First-principles data

- a-InGaZnO4 cooled at a rate of 3 × 10¹² K/s, O atom (bonded to 1 In, 1 Ga and 1 Zn at 1.83 to 2.10 Å), quenched structure 7, no defects: r2SCAN with semicore states (remark: such values missed their lab check; a learned potential made the glass) nuclear quadrupole coupling constant C_Q of ¹⁷O 4.83 MHz
- amorphous SiO2 with a surface OH density of 4.1 nm⁻², band of the rock of CH3 bonded to C (mixed with the C-C stretch of CH2 bonded to C and Si; skeletal bend at Si bonded to C and three O; the lower in wavenumber of 2 such; one mode per cell) at the reacting site after the step O-H* + Si(nPr)(OMe)3 → O-Si(nPr)(OMe)2* + MeOH, cell area 1.5 nm²: PBEsol (remark: such values missed their lab check in r2SCAN+rVV10; one small patch, and a learned potential made the glass; the product may have lower forms) vibrational frequency in the harmonic approximation 891 cm⁻¹